| Crystal | Space group | Case | Theory | Remark | Relative energy E_rel (reference: P63/mmc structure) [meV atom⁻¹] |
|---|---|---|---|---|---|
| rhombohedral barium titanate | - | - | rigid-ion Morse (force field) | doubtful | -29.95 |
| diamond (carbon) | - | - | PET-OMat-S (machine-learned potential) | doubtful: it includes the strain energy of another functional's geometry | 94.81 |
| beta-K2CO3 | C2/c | - | PET-MAD-S 1.6 (machine-learned potential) | - | -12.73 |
| 6H-silicon carbide | P63mc, hexagonal | - | LDA | - | -677.2 |
| BN (boron nitride) | Fm-3m, cubic | - | PET-OMat-S (machine-learned potential) | doubtful: it includes the strain energy of another functional's geometry | 1823 |
| HgBiO2 | P21/m | - | MACE-MPA-0 (machine-learned potential) | doubtful: it includes the strain energy of another functional's geometry | -85.25 |
| GaS (gallium(II) sulfide) | Fm-3m, cubic | - | LDA | doubtful: it includes the strain energy of another functional's geometry | 193.5 |
| NaCl-type molybdenum mononitride | - | - | LDA | doubtful: it includes the strain energy of another functional's geometry | 390.9 |
| HfN (hafnium nitride) | P63mc, hexagonal | - | RPBE | doubtful: it includes the strain energy of another functional's geometry | 381.2 |
| NiSb (nickel antimonide) | F-43m, cubic | - | AM05 | doubtful: it includes the strain energy of another functional's geometry | 564.5 |
| CuSe | F-43m | - | LDA | doubtful: it includes the strain energy of another functional's geometry | -14.54 |
| hexagonal-diamond germanium | P63/mmc, hexagonal | relaxed from the hexagonal diamond structure | r2SCAN | - | 7.01 |
| VN (vanadium nitride) | P63/mmc, hexagonal | NiAs-type before relaxation | LDA | doubtful: it includes the strain energy of another functional's geometry | 43.43 |
| orthorhombic barium hydride | - | - | TPSS | doubtful: it includes the strain energy of another functional's geometry | -10.37 |
| PtSb | P63/mmc, hexagonal | hexagonal wurtzite as starting point | LAK | - | 86.89 |
| Ag | Im-3m | - | LDA (VWN) | doubtful: it includes the strain energy of another functional's geometry | 40.67 |
| Mn3Ge | Pm-3m, cubic | - | LDA | doubtful: it includes the strain energy of another functional's geometry | 42.65 |
| InSe (indium monoselenide) | F-43m, cubic | - | optB88-vdW | doubtful: it includes the strain energy of another functional's geometry | 222.4 |
| low cristobalite (silica) | - | - | PBE | - | -8.98 |
| WC-type niobium nitride | - | - | PET-OMat-S (machine-learned potential) | - | -227.8 |
| NiAs-type titanium arsenide | P63/mmc, hexagonal | NiAs-type before relaxation | LDA | doubtful: it includes the strain energy of another functional's geometry | 29.90 |
| InS (indium monosulfide) | P63/mmc, hexagonal | hexagonal wurtzite as starting point | rev-vdW-DF2 | doubtful: it includes the strain energy of another functional's geometry | 189.8 |
| FeS | P63mc | - | PBEsol | doubtful: it includes the strain energy of another functional's geometry | 195.7 |
| cubic barium zirconate | Pm-3m, cubic | initial structure: P4mm | BLYP | doubtful: it includes the strain energy of another functional's geometry | -50.25 |
| NaBeAs | P63/mmc, hexagonal | initial structure: P63mc | PBE | - | -0.06 |
| cubic strontium titanate | - | - | PBE | - | -37.80 |
| CuSn3 | Pm-3m, cubic | - | r2SCAN | doubtful: it includes the strain energy of another functional's geometry | 98.07 |
| fcc tin | - | - | MACE-MPA-0 (machine-learned potential) | - | 64.69 |
| SOD-magnesium oxide | - | - | LDA | - | 158.5 |
| BP (boron phosphide) | Fmm2, orthorhombic | - | optB88-vdW | - | 8.92 |
| antifluorite sodium oxide | - | - | revPBE+D3 | - | -94.60 |
| anatase-type tin dioxide | - | - | r2SCAN | - | -466.7 |